We ran r²SCAN ΔSCF on r²SCAN+rVV10 geometries on an Al atom (in C2H7AlN; bonded to N and C, and to 2 O of the surface) of the adsorbed product of the step O-AlEt2* + NH3 → O-AlEt(NH2)* + C2H6 (earlier: AlEt3 monomer binds at O-H and loses Et as C2H6) on α-cristobalite SiO2(101) with 4.9 single silanols per nm² (coverage 0.61 per nm²) (remark: its lab check passed, but had no case like this; its calibration, in a metal, may not carry over; the product may have lower forms) and found that its EB(Al 2p3/2) (adsorbate-free surface E_vac = 0, calibrated to one experimental line) is 79.34 eV. We ran DD-PBE0 on amorphous gallium zinc oxide (5:1 Ga:Zn) with one O replaced by N (site: O, original bonds: O–Ga 1.83 Å, O–Ga 1.84 Å, O–Ga 1.92 Å) (remark: a learned potential made the glass; not checked against measurements, and a related check on crystals missed; one site in one model) and found that its O vacancy filling energy relative to ½N2 (q = 0 empty, q = -1 filled, EF at the CBM, negative if exothermic) is -1.29 eV and its O vacancy filling energy relative to ½N2 (q = +2 empty, q = -1 filled, EF at the CBM, negative if exothermic) is -4.93 eV. When sphalerite-structure Al0.67Sc0.33N:(Mg,Hf) with 8.33 at.% Mg and 8.33 at.% Hf relative to all cations (relaxed lattice parameters and positions (zero stress), one Al24Sc16Hf4Mg4N48 SQS, no configurational averaging) is calculated with r²SCAN+rVV10 (remark: not checked against measurements), the a-axis lattice parameter is 4.607 Å. We ran transition-state theory on rev-vdW-DF2//r²SCAN+rVV10 on (dimethylamino)trimethylsilane adsorbed on bare W(110) (1.13 nm² cell, gas at 10 Pa) (remark: this method missed its lab check on desorption) and found that its log10 of the equilibrium fractional coverage by the intact molecule at 250 °C, ignoring reactions is -4.5. When the association of [Hg(NH3)5]²⁺ and NH3 yielding [Hg(NH3)6]²⁺ in aqueous medium is calculated with DLPNO-CCSD(T)/CBS//B3LYP-D4 plus ωB97M-V/SMD solvation with no outer waters (remark: the same calculation in ωB97M-V/SMD missed its lab check; the method's mean absolute error on like measurements is 9.5 log units), the decadic logarithm of the complexation constant at 25 °C is -3.5. When the product complex of the gas-phase oxygen transfer MoO2Br2 + CO → MoOBr2 + CO2 (spin-zero state) is calculated with ωB97M-V//ωB97X-D3(BJ) (remark: not checked against measurements; spin-contaminated), the enthalpy relative to the separated reactants at 298 K is 37.3 kJ/mol. We ran r²SCAN on TiN (Fm-3m) (in compression along [110], other stresses relaxed) and found that its interatomic distance of the most elongated Ti-N neighbor pair at 10% strain in compression is 2.137 Å, its interatomic distance of the most elongated Ti-N neighbor pair at 12% strain in compression is 2.136 Å, its interatomic distance of the most elongated Ti-N neighbor pair at 14% strain in compression is 2.134 Å, its interatomic distance of the most elongated Ti-N neighbor pair at 16% strain in compression is 2.132 Å and its interatomic distance of the most elongated Ti-N neighbor pair at 18% strain in compression is 2.124 Å. We ran ωB97X-D3(BJ) on gaseous IrO2(OH)2⁻ (singlet, anion of: dihydroxodioxoiridium) and found that its Ir Hirshfeld charge is 0.38 e, its net Hirshfeld charge on each monatomic O ligand of the central Ir is -0.34 e and its Hirshfeld charge per hydroxo ligand is -0.35 e.